Task: estimate the HSE06, on the structure from r²SCAN+rVV10 result for Bi2Ti4O11 (C2/c, monoclinic).
Answer: ion-clamped dielectric constant from the HSE06 hybrid functional 5.52